Formula  Space group  Theory  Mean density of states in a window of roughly ±0.2 eV centred on EF [states/eV per atom]
Cd5S2Se2Te  C2/m  r2SCAN  0.076